DFT results

Q: What does GFN1-xTB (tight binding) give for ordered Sn$_{0.125}$Si$_{0.875}$ in #156 (uniaxial [0001] strain of +2.4%)?
A: The density of electronic states g(E) within roughly 0.2 eV on either side of the Fermi level is 0.157 states/eV per atom, the strain energy is 5.941 meV/atom and the uniaxial stress (+ tensile, − compressive) is 3.143 GPa.

Task: estimate the GGA-PBEsol result for rock-salt ZrS (remark: doubtful).
Answer: density of electronic states g(E) within roughly 0.2 eV on either side of the Fermi level 0.675 states/eV per atom and Fermi-surface average of v$_F$ 8.029 10⁵ m/s

Task: estimate the GGA-PBE result for ZrMoN$_2$ in #187.
Answer: density of electronic states g(E) within roughly 0.2 eV on either side of the Fermi level 0.501 states/eV per atom

Task: estimate the DFT-LDA result for Cd2SeTe in R-3m.
Answer: density of electronic states g(E) within roughly 0.2 eV on either side of the Fermi level 0.325 states/eV per atom and Fermi-surface average of v$_F$ 5.171 10⁵ m/s

Task: estimate the GGA-PBE result for CoPtSi$_2$ in #26 (uniaxial [100] strain of +2.4%, laterally clamped).
Answer: density of electronic states g(E) within roughly 0.2 eV on either side of the Fermi level 0.209 states/eV per atom and uniaxial stress (+ tensile, − compressive) 5.575 GPa

Task: estimate the r²SCAN result for ordered In$_{0.75}$Ga$_{0.25}$P in #47.
Answer: density of electronic states g(E) within roughly 0.2 eV on either side of the Fermi level 0.338 states/eV per atom

Task: estimate the vdW-DF-C09 result for ZrN in #194.
Answer: density of electronic states g(E) within roughly 0.2 eV on either side of the Fermi level 0.269 states/eV per atom

Task: estimate the LDA (VWN) result for PtMoSe$_4$ in #187.
Answer: density of electronic states g(E) within roughly 0.2 eV on either side of the Fermi level 0.527 states/eV per atom

Task: estimate the WC result for In in #229.
Answer: density of electronic states g(E) within roughly 0.2 eV on either side of the Fermi level 0.462 states/eV per atom and Fermi-surface average of v$_F$ 15.06 10⁵ m/s

Q: What does r²SCAN give for SbBN$_2$ in #59?
A: The density of electronic states g(E) within roughly 0.2 eV on either side of the Fermi level is 0.221 states/eV per atom.

Task: estimate the GGA-PBEsol result for PtNi3SiGe3 in Pm.
Answer: density of electronic states g(E) within roughly 0.2 eV on either side of the Fermi level 0.309 states/eV per atom

Task: estimate the GGA-PBEsol result for AuPd in #166 ((0001)-plane biaxial strain: +1%, cell clamped out of plane) (remark: doubtful).
Answer: density of electronic states g(E) within roughly 0.2 eV on either side of the Fermi level 0.669 states/eV per atom